Computed values

johachidolite (CaAlB3O7)
functional: DFT-HSE06
calculated largest eigenvalue gap in the neighborhood of the Fermi level: 7.282 eV
calculated energy gap between occupied and unoccupied states: 7.282 eV

MgYRh in Pnma
functional: SevenNet-0 (machine-learned potential)
compression modulus: 78 GPa